{"compound": "α-GaN", "system": "B-N pair (B_Ga–N_i), charge +1, spin 1, about Cs symmetry, nucleus: Ga with 4 N at 1.90 to 1.96 Å, 2.74 Å from the atom with the most spin, mean of 2 alike", "method": "DD-PBE0 on HSE06 geometries", "nuclear quadrupole coupling constant (NQCC) of gallium-69 [MHz]": 44.0, "site spin magnetisation (Voronoi-cell integration) [electrons]": 0.034}